Calculated properties

Compound	System	Functional	Remark	Energy of removal at the most favourable site found, using surface ligands where any are needed [eV]
germanium (111), monolayer hydrogen-terminated (one H per top Ge atom), after 2.4 H per nm² are replaced by chlorine	removal of one surface atom as GeCl2(g), 1.25 nm² supercell	rev-vdW-DF2//r2SCAN+rVV10	not checked against measurements; an upper bound	3.64